Computed values

When a Ga atom (bonded to 4 O at 1.91 to 2.08 Å and 1 N at 2.04 Å; bonded to the added N; 1.0 Å into the amorphous In3GaZn2O8 from the interface) at an O vacancy with added N (charge +1; 0.1 Å into the amorphous In3GaZn2O8 from the interface) in a stack of amorphous Al2O3 on amorphous In3GaZn2O8 is calculated with PBEsol ΔSCF on HSE06 geometries (remark: atoms' shifts narrowly missed their lab check; one small model of the interface), the Ga 2p core-level shift with respect to the mean binding energy in the interior of a-In3GaZn2O8 without the defect is 0.49 eV, the Ga 2p initial-state shift with respect to the average binding energy in the interior of the amorphous In3GaZn2O8 without the defect is 0.52 eV and the final-state contribution to the Ga 2p core-level shift relative to the mean line inside defect-free amorphous In3GaZn2O8 is -0.03 eV.

When a dangling bond of O3≡Si• type near the SiO2/Si0.75Ge0.25(001) interface (Si0.75Ge0.25 strained to Si) (3.6 Å into the amorphous SiO2 from interface 2, total charge +1, reaction: Si-H → bare Si + H on a nearby anion) is calculated with HISS + transition-state theory with a kT/h prefactor (remark: one path at one site in one model; a carrier stays in the bands, so the reacting atoms have another charge; the same calculation in HSE06 missed its lab check), the common logarithm of the forward rate coefficient in s⁻¹, with zero-point correction, at 125 °C is -37.7, the common logarithm of the forward rate coefficient in s⁻¹, with zero-point correction, at 400 °C is -16.8, the log10 of the ZPE-corrected reverse rate constant in s⁻¹ at 125 °C is -2.1 and the log10 of the ZPE-corrected reverse rate constant in s⁻¹ at 400 °C is 4.3.

We ran ωB97M-V without VV10//ωB97X-D3(BJ) on gaseous ZrCl3(hfac) (name: trichloro(hexafluoroacetylacetonato)zirconium) (remark: not checked against measurements) and found that its isotropic static electronic polarizability is 23.3 Å³.

We ran DFT (r2SCAN) on N_O–v_In in bixbyite In2O3 (Ia-3) (In site with 6 O ligands, mean bond length 2.19 Å, net spin moment 1 μB when the charge is +1 and 2 μB when it is 0, metastable geometry at charge +1) (remark: one charge is never the lowest (negative U); the host also self-traps holes; from an extrapolated curve; such barriers missed their lab check, and real ones can be far lower) and found that its classical hole-capture energy barrier from the crossing of the configuration-coordinate curves, initial charge 0 is 0.01 eV and its non-radiative hole-capture barrier by Marcus theory, starting from charge state 0 is 0.00 eV.

When v_P in GaP (total magnetic moment 0 μB for q = +3 and 1 μB for q = +2) is calculated with hybrid DFT (HSE06) (remark: one charge is never the lowest (negative U); such energies were too low in their lab check), the Eem^vert (e⁻ capture, initial q = +3) is 1.63 eV and the E_abs for hole photoemission to the valence band from q = +3 (vertical) is 0.63 eV.

We ran LAK ΔSCF on r2SCAN geometries on amorphous In-Ga-O with In:Ga = 3:1 (defect-free, melt-quenched sample 8) (remark: such values missed their lab check; a learned potential made the glass) and found that its change in mean BE(O 1s) − mean BE(In 3d) vs. crystalline In2O3 is -0.04 eV and its shift of the average ΔBE (O 1s − Ga 2p) from its value in crystalline β-Ga2O3 is -0.47 eV.

When an isolated Co adatom on strained Ru(0001) (in-plane εxx = εyy = −1.5%) is calculated with DFT (PBEsol) (remark: the same calculation in r2SCAN+rVV10 missed its lab check on metal adatoms), the atomic adsorption energy with respect to the isolated atom (negative means binding) is -4.718 eV.

We ran hybrid DFT (HSE06) on C_O–Sc_Hf in baddeleyite-type HfO2 (most stable geometry for each charge state) (remark: not checked against measurements) and found that its lowest diagonal component of the elastic dipole tensor in its principal axes, for charge state +3 and a Fermi level at the valence band edge (positive if it swells the crystal) is 1.6 eV, its intermediate principal component of the defect elastic dipole in charge state +3, Fermi energy at the valence-band maximum, positive for a defect that expands the host is 10.1 eV and its highest principal component of the elastic dipole tensor, P_max (charge state +3, Fermi level at the valence band maximum, positive for expansion of the host) is 11.2 eV.